Calculated properties

## calcium zinc phosphide (CaZnP14) in No. 62
DFT-r2SCAN results
electron effective mass along [010]: 0.58 m_e
effective electron mass in the c direction: 0.84 m_e
effective electron mass in the a direction: 3.3 m_e

## iron molybdenum oxide (Fe2Mo3O12) in No. 2
r²SCAN+U results
electron mass 4° off the c-axis: 15 m_e

## KCoTeO6 in No. 149
r²SCAN+U results
effective mass of electrons in the (001) plane: 6.1 m_e
effective electron mass in the c direction: 18 m_e

## rubidium copper palladium selenide (RbCuPdSe5) in No. 11
DFT-r2SCAN results
effective mass of electrons at an angle of 4° to the crystallographic a axis: 0.89 m_e
electron effective mass along [010]: 1.4 m_e
electron effective mass me* at 4° from the (001) normal: 5.4 m_e

## BaPdH2Cl8 in No. 2
r²SCAN+rVV10 results
effective electron mass along a direction 11° from [010]: 2.1 m_e
electron effective mass at 29° from [1−11]: 14 m_e
electron effective mass at 21° from [10−1]: 38 m_e

## calcium hafnium oxide (CaHfO3) in No. 140
DFT-r2SCAN results
effective mass of electrons in the (001) plane: 1.1 m_e
effective electron mass in the c direction: 0.60 m_e

## Mg2SBr2 in No. 166
r²SCAN+rVV10 results
effective mass of electrons in the (001) plane: 0.37 m_e
effective electron mass in the c direction: 5.4 m_e

## Bi3SBr7 in No. 156
r²SCAN+rVV10 results
effective mass of electrons in the (001) plane: 0.34 m_e
effective electron mass in the c direction: 7.7 m_e